DFT results

An O atom (bonded to 1 In, 2 Ga and 1 Zn; 2.76 Å from the defect) at an O vacancy (charge 0; the missing O was bonded to 1 Ga and 3 Zn; nearest metals Zn at 1.5 Å, Ga at 1.6 Å, Zn at 2.2 Å, Zn at 2.6 Å and Zn at 2.8 Å) in amorphous oxide with a metal composition of In:Ga:Zn = 1:1:4 was studied in HSE06 on r2SCAN geometries (remark: such values missed their lab check; a learned potential made the glass; includes a lasting rearrangement of the glass), where its ¹⁷O quadrupolar coupling constant C_Q equals -1.20 MHz.
Within DFT-r2SCAN, an O atom (neighbours Zn at 2.06 Å (which has 3 O), In at 2.13 Å (5 O), In at 2.15 Å (6 O), In at 2.19 Å (5 O); 3.25 Å from the defect) at interstitial H (charge -1; as H on metal; nearest metals Zn at 1.6 Å, Zn at 1.7 Å, In at 3.3 Å, Zn at 3.4 Å and Zn at 3.4 Å) in low-density non-crystalline InGaZnO₄ (mass density 5.24 g/cm³) (remark: such values missed their lab check; a learned potential made the glass; usually not the lowest form at this charge) is found to have a ¹⁷O quadrupolar coupling constant C_Q of 2.95 MHz and a quadrupolar asymmetry parameter ηQ of 0.67.
Within LAK on r2SCAN geometries, an O atom (bonded to 4 Zn; 3.52 Å from the defect) at interstitial H (charge -1; as a hydroxyl; nearest metals Zn at 2.2 Å, Zn at 2.4 Å, Zn at 2.4 Å, Zn at 2.4 Å and Zn at 2.4 Å) in In-Zn-O in the amorphous phase (In:Zn at. ratio 1:3) (remark: such values missed their lab check; a learned potential made the glass; it may ionize in a larger cell; metals trap two of the electrons, and in HSE06 such forms are almost never as stable as charge +1) is found to have a ¹⁷O quadrupolar coupling constant C_Q of 1.59 MHz.
An O atom (bonded to 4 In at 2.18 to 2.35 Å) in amorphous In2O3 (defect-free, quenched sample 2) was studied in DFT-r2SCAN (remark: such values missed their lab check; a learned potential made the glass; the sign means little, as η is near 1), where its ¹⁷O quadrupolar coupling constant C_Q equals 2.71 MHz and its quadrupolar asymmetry parameter ηQ equals 0.90.